revPBE run on R8 Ge finished: density of states within about 0.2 eV of the Fermi energy = 0.147 states/eV per atom